According to DFT-LDA, triclinic Ga₃Al₃AsP₅ in #1 (pressurized to 0.5 GPa) has a harmonic mean of the directional hole effective masses of 0.247 mₑ. At the MACE-MPA-0+D3(BJ) (machine-learned potential) level, CdPbSeTe in P3m1 shows a mean atomic volume of 38 Å3/atom.